Q: What does GGA-PBEsol give for monoclinic TiHfBC [Pc, no. 7] (superlattice with 2/2 periodicity)?
A: The B–neighbour distance averaged over the 2 closest atoms is 1.753 Å and the C–neighbour distance averaged over the 2 closest atoms is 1.678 Å.